Computed values

Crystal & Symmetry & System & Theory & Mean outward displacement of first-shell atoms from the defect site [Å] & Largest displacement magnitude among host-lattice atoms [Å] \\
\hline
Al$_4$CuRh & I422 & neutral Al vacancy, 24-site supercell & DFT (PBE) & -0.017 & 0.192 \\
Sn2SiGe3 & P3m1 & neutral Sn vacancy (site 2 of 2), 24-atom cell & DFT (PBEsol) & -0.406 & 0.592 \\
Ga4AlPAs4 & Cm & neutral Ga vacancy (site 4 of 4), 30-atom cell & DFT (PBEsol) & -0.214 & 0.331 \\
InNi$_4$Sb & P-6m2 & neutral Ni vacancy (next to 2 In, 6 Ni and 3 Sb), 36-site supercell & DFT (PBE) & -0.037 & 0.140 \\
SnSi$_2$C$_3$ & P3m1 & neutral C vacancy (site 4 of 6), 36-site supercell & DFT (PBE) & 0.001 & 0.247 \\
ordered ZnSe$_{0.5}$Te$_{0.5}$ & P3m1 & neutral Te vacancy (site 1 of 3), 36-site supercell & DFT (PBE) & -0.361 & 0.662 \\
PbSnSi$_6$ & R3m & neutral Sn vacancy, 32-site supercell & DFT (PBE) & -0.473 & 1.331 \\
ordered W$_{0.5}$Mo$_{0.5}$Si & P-6m2 & neutral Si-on-W antisite defect, 36-site supercell & DFT (PBE) & 0.034 & 0.438 \\